Within DD-RSH-CAM, Ga on Ti's site in Pb2ZrTiO6 in R3m is found to have a magnitude of the Ga displacement from its lattice site for defect charge +3 of 0.15 Å.